Computed values

According to RPBE//rev-vdW-DF2, BH2OC(CF3)(CHC(CF3)(O))* → hfac* + BH2* on Rh(100) (hfac: hexafluoroacetylacetonate) (remark: a lower, chelated state may have been missed) has a forward barrier E_a,fwd, referenced to the adsorbed reactant of 0.66 eV.
At the LDA level, Sn-substituted Pca2₁ ZrO2, 6.25% of cation sites (Zr30Sn2O64 SQS (one configuration), (001) film strained biaxially by -2%, collective polarization reversal, o-t-o path) (remark: the same calculation in r2SCAN+rVV10 missed its lab check; real films switch at far lower fields) shows an intrinsic switching field from the maximum slope of the energy path, forward of 10.7 MV/cm and a backward intrinsic coercive field (maximum-slope estimate from the switching path) of 10.9 MV/cm.
At the r2SCAN+rVV10 level, a free-standing (001) film of 6 cation layers cut from monoclinic (P21/c) ZrO2 (2×1 cell, bare, doped with 2 Lu for Zr and 1 O vacancy per 54 Å² cell, dopants in the middle layers) (remark: not checked against measurements; the doped film is only metastable) shows an E_sol(Lu), bixbyite Lu2O3 consumed, monoclinic ZrO2 released of 0.521 eV per Lu and an absolute change on doping in the vacuum-level difference between the two faces of 0.09 eV.
According to PBEsol, the band of the antisymmetric deformation of CH3 bonded to Si (mixed with the antisymmetric deformation of CH3 bonded to N; 4 modes per cell) at the reacting site before the step O-H* + O-SiMe2(NMe2)* → (O)2SiMe2* + HNMe2 (earlier: SiMe2(NMe2)2 binds at O-H and loses NMe2 as HNMe2) on hydroxylated α-Al2O3(0001) (15.3 bridging OH/nm²) (lateral cell size 1.4 nm²) (remark: such values missed their lab check in r2SCAN+rVV10) has an intensity-weighted centroid of the harmonic frequencies of 1402 cm^-1.
At the HSE06 on r2SCAN geometries level, an O atom (bonded to 3 In and 1 Ga at 2.03 to 2.21 Å) in InGaZnO4 quenched into the amorphous state at 3 K ps⁻¹ (defect-free quenched configuration #6) (remark: such values missed their lab check; a learned potential made the glass) shows a ¹⁷O quadrupolar coupling constant C_Q of 2.15 MHz.
According to HSE06 ΔSCF, an N atom (bonded to 3 Ge at 1.82 to 1.92 Å; 3.7 Å from the defect's centre; 0.9 Å into the amorphous GeO2 from the interface) at a Ge dangling bond (backed by three Ge) (charge -1; 0.5 Å into the Ge from the interface) in a stack of GeO2/Ge(001) structure after nitridation (remark: atoms' shifts narrowly missed their lab check; one small model of the interface) has a N 1s BE (vs. Ge VBM, calibrated to one measured peak) of 397.22 eV.
At the r²SCAN level, hcp Ru (21-31) twin boundary, Ag segregant (area per solute atom of 0.93 nm²) (remark: this method missed its lab check) shows an E_seg at the most favorable segregation site, relative to a substitutional site in bulk Ru (negative if bound) of -0.95 eV.
According to HSE06 on r2SCAN geometries, an O atom (bonded to 3 In at 2.03 to 2.17 Å) in In2O3 in the amorphous state (defect-free quenched configuration #7) (remark: such values missed their lab check; a learned potential made the glass; the sign means little, as η is near 1) has a ¹⁷O quadrupolar coupling constant C_Q of -3.50 MHz.
According to DD-PBE0 on HSE06 geometries, the Pt_{Si}-Sn_{Si} complex in silicon (Si) (charge +1, spin 1/2, about Cs symmetry, nucleus: Si with 1 Pt at 2.34 Å and 3 Si at 2.34 to 2.39 Å, 4.04 Å from the atom with the most spin, mean of 2 alike) (remark: the isotropic part lacks core polarization) has a ²⁹Si a_iso of -13.4 MHz and an axial spin-dipolar term b of the ²⁹Si A-tensor (A∥ = a_iso + 2b) of -6.57 MHz.
According to PBEsol, ZrO2 in the tetragonal P42/nmc phase with 12.5% lanthanum and 6.25% tungsten substitution on the cation sublattice (fully relaxed Zr26La4W2O64 supercell, one special quasi-random structure) (remark: the same calculation in r2SCAN+rVV10 missed its lab check; the tetragonal cell is distorted, and is tetragonal only on average) has an energy relative to the polar orthorhombic Pca2_1 phase of -34.0 meV per formula unit.
According to r²SCAN, Ta substituting for Co at the coincidence interface of Si-terminated CoSi2(111) with N-terminated WC-type TaN(0001) (one solute atom per 0.86 nm², matched at 7:12 surface cells, rotated by 10.9°, TaN strained by -2.2% and -2.2%) (remark: not checked against measurements; an idealized interface, with no sites tried inside the TaN; may depend strongly on the coverage; a lower structure may exist; the clean interface may be only metastable; the solute relaxes over 1 Å off that site) has a segregation energy from its most stable form, off the lattice sites beside an empty Co site, in bulk CoSi2 (negative if bound) (most stable site) of -3.31 eV.
According to harmonic transition-state theory on RPBE//rev-vdW-DF2, HCl dissociation (HCl* → Cl* + H*) on Ni/Si-terminated NiSi(111) carrying 6.9 preadsorbed Cl per square nanometre (simulation cell of 1.16 nm² in the surface plane) has a common logarithm of the reaction probability per surface collision from the gas phase at 300 °C, layer blocking not included of -11.0.
At the HSE06-D3//r2SCAN+rVV10 level, CF4 on the (101) face of fluorinated anatase TiO2 with 5.2 terminal F and 5.2 bridging F per nm² (molecularly adsorbed at 0.86 per nm²) (remark: not checked against measurements) shows a binding energy to the surface (negative if bound) of -0.17 eV.
According to RPBE, an ordered alloy formed by replacing 1 out of every 16 Cu atoms with Be in copper (Cu) in No. 225 (charge-neutral Cu15Be supercell (Im-3m) under uniaxial tensile stress along [110]) has a true stress σ at a tensile strain of 1% of 1.15 GPa, a true stress σ at a tensile strain of 2.5% of 2.41 GPa, a true stress σ at a tensile strain of 5% of 3.67 GPa, a true stress σ at a tensile strain of 6.2% of 3.84 GPa, a true stress σ at a tensile strain of 7.5% of 3.74 GPa and a true stress σ at a tensile strain of 10% of 2.64 GPa.
According to r²SCAN, an In atom (with a share of the trapped electrons; neighbours O at 2.17, 2.17, 2.21 and 2.22 Å; nearest metal In at 2.96 Å; 1.8 Å from the defect) at an O vacancy holding one H (charge -1; as H on metal; the missing O was bonded to 3 In; nearest metals In at 1.8 Å, In at 2.2 Å, In at 2.2 Å, In at 2.9 Å and In at 3.6 Å) in a-In–Ga–Zn–O with cation ratio In:Ga:Zn = 10:1:1 (remark: such values missed their lab check, which had only other elements; a learned potential made the glass; it may ionize in a larger cell; metals trap two of the electrons, and in HSE06 such forms are almost never as stable as charge +1) has a ¹¹⁵In C_Q of 249 MHz and a η_Q of 0.65.
According to r2SCAN on HSE06 geometries, the N_{O}-N_{O} complex in ferroelectric orthorhombic hafnium oxide (charge +3, spin 1/2, on the O site with 3 Hf at a mean 2.10 Å and the O site with 4 Hf at a mean 2.18 Å, about C1 symmetry, nucleus: Hf with 6 O at 1.96 to 2.35 Å and 2 N at 2.21 to 2.70 Å, 2.7 Å from the atom with the most spin) (remark: the electron may be partly the host's own) has an integrated spin magnetization in the atom's Voronoi volume of 0.032 electrons.